Calculated properties

crystal, symmetry, method, cell volume per atom [A^3/atom]
La2CuTi3O10, I-4m2, r2SCAN+U, 12.1